Computed values

Task: estimate the GGA-PBEsol result for O6Pb2SnTi in P4/mmm.
Answer: ΔHf -1.92 eV/atom